Simulation summary

BiMnO2S in P4mm was studied in AM05, where its electronic density of states near the Fermi level (within about 0.2 eV) equals 0.152 states/eV per atom, its spin polarization ratio near the Fermi energy equals 100 % and its maximum spin magnetic moment on a single atom equals 3.594 Bohr magnetons.
CuFe5Rh4 in P4/m was studied in MACE-MPA-0 (machine-learned potential), where its lowest zone-center optical phonon frequency (negative if imaginary) equals 81.63 1/cm.
Ni2O4Se in P4_122 was studied in r²SCAN, where its calculated band gap on the k-point mesh, which may exceed the true gap (0 if below 0.1 eV) equals 0.24 eV.
Within GGA-PBEsol, GeSiTiZr in Pm (uniaxial [010] strain of +1.6%) is found to have a volume per atom of 16.6 Å³/atom.